Calculations on O on P's site next to Si on Ga's site in zinc-blende GaP (space group F-43m) (charge 0, Cs symmetry) with PBEsol at r²SCAN's lattice yield a Si–O bond length at the defect (64-site supercell, single k-point) of 1.639 Å.
Calculations on a silver dopant on a zirconium site in monoclinic ZrO2 (space group P21/c) (charge +2, spin 1/2, about C1 symmetry, nucleus: Ag with 6 O at 1.96 to 2.10 Å, part of the defect, 2.87 Å from the atom with the most spin) with PBEsol on HSE06 geometries (remark: transition-metal guests' couplings missed their lab check; a lower, rearranged state exists) yield an isotropic component of the silver-107 hyperfine tensor of 2.01 MHz and an anisotropic ¹⁰⁷Ag hyperfine constant b (A∥ = a + 2b) of -0.19 MHz.
Calculations on In on Ga's site next to Sn on Ga's site in β-Ga2O3 (space group C2/m) (charge +1, on the Ga site with 6 O at 1.94 to 2.07 Å) with r2SCAN (remark: such values missed their lab check, which had only other elements) yield an initial-state ΔBE(Ga 2p) vs. defect-free crystal (single atom at r = 2.7 Å from defect center) of 0.43 eV, an initial-state ΔBE(Ga 2p) vs. defect-free crystal (single atom at r = 2.8 Å from defect center) of 0.46 eV, a Ga 2p binding energy shift from the defect-free crystal in the initial-state approximation, for one atom 4.1 Å from the defect centre (lower value of 2 site types at this distance) of 0.24 eV and an initial-state Ga 2p core-level binding energy shift relative to the pristine crystal for an atom 4.1 Å from the defect center (higher value of 2 inequivalent site types at that distance) of 0.44 eV.
Calculations on the etch step (*O)(*Si)(*SiH)SiH + HCl(g) → (*O)(*SiH)SiHCl + *SiH (HCl breaking the Si-Si back bond; O inserted in one of its back bonds) on H-Si(100) surface (2×1, 1 H on each dimer atom) (1.18 nm² surface cell) with r²SCAN+rVV10 (remark: not checked against measurements) yield a reactant adsorption energy (negative if bound) of -0.30 eV.